{"compound": "bimolecular gas-phase exchange GaH2F + SiH4 → GaH3 + SiH3F", "method": "ωB97X-D3(BJ)", "interatomic distance R(Ga-H) of the newly created bond in the first product [angstrom]": 1.57, "BO_Mayer(Ga–H) of the new bond in product 1": 0.96, "Hirshfeld charge q(Ga) in the first product [e]": 0.40, "new Si–F bond length in the second product [angstrom]": 1.61, "Mayer bond order of the second product's new silicon–fluorine bond": 1.06, "Hirshfeld (stockholder) charge on the second product's Si atom [e]": 0.43}